Simulation summary

formula & space group & system & method & remark & result \\
\hline
O adatom on the Ir(211) surface with an initial CO areal density of 7.3 nm⁻² & - & lateral cell area: 1.09 nm² & rev-vdW-DF2 & the layer rearranges into a higher form than its reference, and a lower one may exist; the layer has a lower arrangement that the search missed & q_ads (Bader) -0.71 e; ΔWF on adsorption 0.05 eV; maximum harmonic vibrational wavenumber of the adsorbate 593 cm-1 \\
Ru(0001)-p(2×2)-O (θ = 1/4, hcp sites) & - & C atom (bonded to H, 2 C and Pt) of intact adsorbed Pt(MeCp)Me3, adsorbed at an areal density of 0.99/nm² & r2SCAN ΔSCF on r2SCAN+rVV10 geometries & its lab check passed, but had no case like this; partly dissociated, with a bond stretched by over 18% & BE(C 1s) relative to the Fermi edge with single-line experimental calibration 283.60 eV \\
Ni interstitial in amorphous SiBCN with an H content of 8% & - & charge q = -1, EF − E_VBM = Eg/2, mean of the per-cell minimum-energy sites & DD-PBE0 on r2SCAN geometries & not checked against measurements; the glass is a bond-switching model; the guest binds to a flaw of the glass in some cells; the glass settled further in some cells & formation energy with μ_Ni set to the energy of an isolated Ni atom -2.45 eV \\
rutile GeO2 & P42/mnm & Zn on Ge's site, net spin 1 μB at charge -1 and 0 μB at charge -2 & DD-r2SCAN + one-dimensional multiphonon theory with HSE06 coupling & other routes probably dominate; such values missed their lab check badly, and real capture can be far faster & hole capture cross-section σp at 300 K via direct multiphonon emission, defect charge q = -2 before capture 2.8e-23 cm² \\
adsorbed cyclic CH2CH2CH2CH2CHCH on the RuAl(110) surface exposing both Al and Ru & - & - & detailed balance with unit sticking on r2SCAN+rVV10//rev-vdW-DF2 & the same calculation in rev-vdW-DF2 missed its lab check on binding energies; the slab's lower magnetic state isn't used & log10 k_des(200 °C) in s⁻¹ 2.2; log10 k_des(300 °C) in s⁻¹ 4.8; log10 k_des(400 °C) in s⁻¹ 6.5 \\
reaction RhCp(CO)2* → RhCp(CO)* + CO* on Rh(111) precovered with 7.6 CO per nm² & - & lateral cell area: 1.57 nm² & harmonic transition-state theory on rev-vdW-DF2 & this method missed its lab check on clean surfaces' barriers; may be too fast, as any rise to the separated fragments isn't counted & log10(kf/s⁻¹) at 200 °C 12.2; log10(kf/s⁻¹) at 300 °C 12.3; log10(kf/s⁻¹) at 400 °C 12.4; log₁₀ of the reaction probability per gas-surface collision at 300 °C, without blocking by the layer 0.0 \\
periclase (MgO) & - & palladium-for-magnesium substitution, total spin moment of 2 μB in the 0 charge state and 1 μB in the -1 charge state & DFT-HSE06 & from an extrapolated curve; such barriers missed their lab check, and real ones can be far lower & classical electron trapping barrier from configuration-coordinate potential energy curves, defect charge 0 before capture 0.16 eV \\
indium- and tungsten-doped TiO2 anatase (2 In and 1 W in place of titanium in 16 formula units) & - & most stable configuration found, cell and ions fully relaxed, C2 symmetry, ideal anatase axes (a ≤ b), single-domain response at fixed strain, T = 0 K & r2SCAN+rVV10 with PBEsol's Born charges and ε∞ & this method missed its lab check; the cell is polar, so this may be a frozen ferroelectric's response & lowest eigenvalue of ε(0) 23.0; median eigenvalue of the static permittivity tensor εs 53.3; max. principal static k-value 57.4 \\